With rev-vdW-DF2, we obtain for ZrSn2PtS8 (P3m1) an atomic volume of 21.7 Å^3/atom.
Calculations on rhombohedral MgTa3Fe8 (R3m) with PBEsol yield a total magnetic moment per atom of 0.94 μ_B/atom.
Calculations on cubic SnHg3S4 (P-43m) with GW (G0W0 from r²SCAN) yield a theoretical lowest direct band-gap energy E_dir of 1.603 eV.
Calculations on rhombohedral BiAsTe3 (R3m) with HSE06+D3 yield an a of 4.193 Å, a c of 30.23 Å, a theoretical density of 7.216 g/cc and an average nearest-neighbor distance of 2.941 Å.
With sX-LDA, we obtain for rhombohedral LaLuCu2O6 (R32) (at 8 GPa) a theoretical E_gap of 0.00 eV.
Calculations on rhombohedral KFeO3 (R-3) with r2SCAN yield a largest local magnetic moment (spin contribution) of 2.512 μ_B.
With PBEsol, we obtain for tetragonal ScPb2VO6 (P4/mmm) an atomic volume of 12.4 Å^3/atom.
Calculations on YTaO4 (Cmc21) (on the lattice of BiTaO4) with r2SCAN (remark: doubtful) yield an electron band mass of 1.66 m₀.
Calculations on CaTiF6 (Fm-3m) (+1% biaxial strain in the (001) plane) with HSE06 yield a theoretical density of 2.333 g/cc, an average nearest-neighbor distance of 1.920 Å, a shortest F nearest-neighbour distance of 1.868 Å, a longest F–neighbour distance in the first coordination sphere of 1.875 Å and an out-of-plane strain normal to (001) of -0.153 %.
Calculations on Ni2PtAl3 (P3m1) with PBEsol yield a single-crystal elastic constant C33 of 334.1 GPa, a single-crystal elastic constant C44 of 62.25 GPa, an isotropic Poisson ratio (VRH) of 0.317, a polycrystalline longitudinal sound velocity of 5.448 km s⁻¹, an aggregate shear-wave velocity V_S of 2.820 km s⁻¹ and a Θ_D (elastic) of 396.2 K.
With SevenNet-l3i5+D3(BJ) (machine-learned potential), we obtain for monoclinic Cd2HgZnS4 (Pm) (biaxial ε_∥ = +3%, (001) plane) an atomic volume of 24.5 Å^3/atom.
Calculations on orthorhombic Pt5Rh2Al7 (Cmmm) with BEEF-vdW yield a theoretical E_gap of 0.00 eV.
Calculations on Hf3Ni3Ge2Si (P-62m) (+1.2% biaxial strain in the (10-10) plane) with vdW-DF-cx yield an electronic density of states near the Fermi level (within about 0.2 eV) of 0.514 states/eV per atom.
Calculations on C6Cl4S4 (P21/c) with HSE06+D3(BJ) yield a theoretical E_gap of 2.03 eV.
With r²SCAN-L, we obtain for orthorhombic SrPtH4 (Immm) a m_h* (harmonic average over directions) of 0.514 m₀.
Calculations on hexagonal ZrCu2Ga (P6_3/mmc) with TPSS yield an electronic density of states near the Fermi level (within about 0.2 eV) of 0.450 states/eV per atom.